Computed values

Co3Pt2PdO6 [C2/m] by PBEsol -> calculated density 10.56 g/cc, mean NN distance 1.910 Å, unit cell dimension a 4.866 Å, lattice constant b 8.428 Å, cell parameter along the c axis 6.119 Å, angle between the a and c axes of the conventional cell 105.4 degrees
NbAgLi2S4 [P-42m] by PBEsol -> calculated density 2.676 g/cc, mean NN distance 2.367 Å, unit cell dimension a 6.053 Å, cell parameter along the c axis 5.807 Å, mean nearest-neighbour (NN) distance of lithium for a coordination number of 4 2.492 Å, mean nearest-neighbour (NN) distance of silver for a coordination number of 4 2.522 Å